First-principles data

We ran vdW-DF-cx on Ag1 Cu1 S1 (0 1 0) in Cmcm, #63 (10.1 Å thick film) (remark: doubtful: it includes the strain energy of another functional's geometry) and found that its surface energy is 0.67 J/m2.

We ran revPBE on Al3 Cu1 Ir1 (11-20) in P3m1, #156 (8.4 Å thick film) (remark: doubtful: it includes the strain energy of another functional's geometry) and found that its surface energy is 1.53 J/m2.

When hcp Au (0001) (7.3 Å thick film) is calculated with r2SCAN (remark: doubtful: it includes the strain energy of another functional's geometry), the surface energy is 0.85 J/m2. In experiments on Au (fcc, Fm-3m), the mean surface energy is 1.4 J/m² (solid surface tension).

We ran optB88-vdW on Al6 Nb1 Ta1 (0 1 0) in C2/m, #12 (5.8 Å thick film) (remark: doubtful: it includes the strain energy of another functional's geometry) and found that its surface energy is 2.04 J/m2.

When As1 Ga2 In1 Sb2 (11-20) in P3m1, #156 (6.6 Å thick film) is calculated with PBE, the surface energy is 0.38 J/m2.

We ran PBE+D3 on Al1 In1 S3 (10-10) in R-3, #148 (7.3 Å thick film) (remark: doubtful: it includes the strain energy of another functional's geometry) and found that its surface energy is 0.41 J/m2.

When the (100) surface of RuIrNiSi6 in Imm2 (7.8 Å film) is calculated with PBE (remark: doubtful: it includes the strain energy of another functional's geometry), the surface energy is 1.29 J/m2.

We ran PBE on Al1 Cu1 (10-11) in R-3m, #166 (4.8 Å thick film) and found that its surface energy is 0.98 J/m2.

We ran PBE on fcc Co (1 1 0) (5.0 Å thick film) and found that its surface energy is 2.43 J/m2. Experiment gives Co (Fm-3m) a mean surface energy of 1.95 J/m² (solid-vapour, near melting point).

We ran EAM (force field) on Co1 Cu2 Ti1 (1 1 0) in P4mm, #99 (6.4 Å thick film) and found that its surface energy is 1.62 J/m2.

We ran PBE on the (111) surface of WCo3 in Pm-3m (4.1 Å film) and found that its surface energy is 2.49 J/m2.

We ran PBEsol on the (100) surface of MoPt in Pmma (9.0 Å film) (remark: doubtful: it includes the strain energy of another functional's geometry) and found that its surface energy is 2.81 J/m2.

We ran PET-OMat-S (machine-learned potential) on the (001) surface of ramsdellite MnO2 in Pnma (4.6 Å film) (remark: not the ground state) and found that its surface energy is 0.65 J/m2.

We ran r2SCAN on L12 Fe<sub>3</sub>Pt (1 1 1) in Pm-3m, #221 (4.3 Å thick film) (remark: doubtful: it includes the strain energy of another functional's geometry) and found that its surface energy is 2.01 J/m2.

When Ge1 Sn1 (1 0 0) in Fmmm, #69 (11.0 Å thick film) is calculated with PBE, the surface energy is 0.37 J/m2.

We ran PBEsol on Ge6 Nb1 Ta2 (0 0 1) in C222, #21 (6.8 Å thick film) (remark: doubtful: it includes the strain energy of another functional's geometry) and found that its surface energy is 2.10 J/m2.

We ran PET-MAD-S 1.6+D3(BJ) (machine-learned potential) on Ag3 Br1 Cl2 (1 0 0) in Immm, #71 (8.0 Å thick film) and found that its surface energy is 0.50 J/m2.

When the (11-20) surface of Cd2Hg2SeTe3 in R3m (4.6 Å film) is calculated with r2SCAN, the surface energy is 0.17 J/m2.

When Se1 Ti1 (1 0 0) in Pnma, #62 (16.0 Å thick film) is calculated with RPBE (remark: doubtful: it includes the strain energy of another functional's geometry), the surface energy is 1.20 J/m2.

When the (110) surface of RuNiCu3 in I4mm (3.6 Å film) is calculated with MACE-MPA-0 (machine-learned potential), the surface energy is 1.67 J/m2.

We ran r2SCAN on N2 Na1 Ta1 (11-20) in R-3m, #166 (6.2 Å thick film) and found that its surface energy is 1.51 J/m2.

When the (010) surface of TiNbAl6 in C2/m (7.7 Å film) is calculated with PBE, the surface energy is 1.90 J/m2.

We ran r2SCAN on Ag3 Cl5 Na2 (0 1 0) in C2/m, #12 (3.9 Å thick film) (remark: doubtful: it includes the strain energy of another functional's geometry) and found that its surface energy is 0.27 J/m2.

We ran PBEsol on the (11-20) surface of Co2AsI in P-6m2 (7.2 Å film) and found that its surface energy is 0.59 J/m2.